DFT results

At the SOGGA level, a substitutional Fe impurity at the Hf site in NiPt2Hf in P4/mmm, tetragonal (1 out of 8) (remark: doubtful: it includes the strain energy of another functional's geometry) shows a substitution energy of 3.1 eV.

According to AM05, a substitutional S impurity at the Te site in Ag2KFrTe2 in P-3m1, trigonal (1 out of 8) (remark: doubtful: it includes the strain energy of another functional's geometry) has a substitution energy of 0.2 eV.